First-principles data

TaNi6Zn in P-6m2, no. 187, neutral Zn antisite on the Ni site (site 1 of 2), 24-atom supercell, referenced to the pure elements; r²SCAN+rVV10; formation energy 0.10 eV
BaMg7Al5 in Cm, no. 8, neutral Al self-interstitial, 26-atom supercell, referenced to the pure elements; rSCAN (remark: doubtful: it includes the strain energy of another functional's geometry); formation energy 1.28 eV
MoSiC2 in R3m, no. 160, neutral C antisite on the Mo site, 28-atom supercell, referenced to the pure elements; PBEsol; formation energy 2.03 eV
GeC in P2/m, neutral Ge vacancy (site 2 of 2), 32-atom cell, Ge-rich; LDA (remark: doubtful: it includes the strain energy of another functional's geometry); formation energy 3.20 eV